- tetragonal La₂Li₃AlPb₄ (#115): r2SCAN mass density 7.814 g/cc, ⟨dNN⟩ 2.857 Å, cell length a 4.610 Å, unit cell dimension c 11.54 Å, avg. 1NN shell distance (Pb site) 2.778 Å
- orthorhombic KLaTi₂O₆ (#38), same cell size and shape as KLaZr₂O₆: PBEsol hole effective mass (harmonic mean over directions) 1.429 mₑ